| Formula | Symmetry | System | Theory | Result |
|---|---|---|---|---|
| tetragonal LuTaGe | P4/nmm | - | r2SCAN | bulk modulus B 122 GPa |
| tetragonal Ag<sub>3</sub>CuS<sub>2</sub> | I4<sub>1</sub>/a | - | a calculation of effective masses (r2SCAN on HSE06's structure, without spin-orbit coupling) | energy separation between the CBM and the opposite-spin conduction band edge 0.00 eV; vertical energy gap from the conduction band edge to the next band up 0.26 eV; smallest energy separation to the next band among states near the valence band maximum 0.00 eV; lowest hole effective mass in any crystal direction 1.39 m0; largest principal effective mass of holes 1.62 m0; splitting between the spin-up and spin-down valence band maxima 0.00 eV |
| tetragonal YNi<sub>4</sub>Sb<sub>2</sub> | P4<sub>2</sub>/mnm | - | r2SCAN | magnetic moment per atom 0.00 μB per atom |
| tetragonal LaRh<sub>2</sub>Zn<sub>4</sub> | I4/mmm | - | r2SCAN | magnetic moment per atom 0.00 μB per atom |
| Ta16SnC8As7 | P-6m2 | - | r2SCAN | mass density 13.11 g/cm3; energy relative to the most stable decomposition products 48 meV per atom; cohesion energy 7.22 eV/atom; Fermi-level density of states 0.31 per eV per atom |
| rhombohedral Mg<sub>2</sub>InCr<sub>3</sub>S<sub>8</sub> | R-3m | - | r2SCAN | cell volume per atom 19.8 Å3/atom |
| YP5 | P21/m | - | the study of doping limits (r2SCAN, against HSE06's band edges) | upper limit of the Fermi level under n-type doping, measured down from the CBM -1.158 eV |
| rhombohedral La<sub>2</sub>BiTe | R-3m | (10-14)-oriented surface | r2SCAN+rVV10 | surface energy γ 0.63 J/m^2 |